Fe2PtPd (P4/mmm), (110) surface, 3.8-Å-thick slab by DFT-HSE06 (remark: doubtful: the run may have ended in a false, metastable or unconverged electronic or spin state) -> net moment 1.9 μB per atom
CaHg2 (P6/mmm), neutral Hg vacancy (V(Hg)), calculated in a cell of 36 atoms by DFT-r2SCAN -> mean outward shift of the defect site's first shell of neighbours -0.186 Å, largest shift of a host atom 0.186 Å